Calculations on Li2SrNb2O7 (#139) (-0.5% biaxial strain in the (001) plane) with optB86b-vdW yield a calculated lowest direct band-gap energy E_dir of 2.095 eV.

Calculations on Cd2BiPSe6 (#36) with AK13 yield a calculated lowest direct band-gap energy E_dir of 1.386 eV.

With HSE, we obtain for Sn5CdSe6 (C2/m) (on the lattice of Sn5GeSe6) a calculated lowest direct band-gap energy E_dir of 0.354 eV.

With r²SCAN, we obtain for SiGe3 (#160) a calculated lowest direct band-gap energy E_dir of 0.756 eV.